Formula	Functional	Remark	Bond dissociation energy at 0 K [eV]
the gas-phase dissociation GaH3(NMe3) → GaH3 + NMe3	CCSD(T)//ωB97X-D3(BJ)	not checked against measurements	1.15